First-principles data

Calculations on the reaction Rh(C2H4)2(Cp)* → Rh(C2H4)(Cp)* + C2H4* on Rh(211) precovered with 1.7 (Cp) per nm² (1.78 nm² cell) with rev-vdW-DF2 (remark: the layer rearranges into a higher form than its reference, and a lower one may exist; the search may have missed a lower arrangement of the layer) yield a breaking Rh-C bond distance at the TS of 2.32 Å, a magnitude of the imaginary vibrational wavenumber at the saddle point, slab kept rigid of 102 1/cm, a Q_ads^TS (Bader, net) of -0.39 e and a ZPE(TS) − ZPE(reactant state) of -0.01 eV.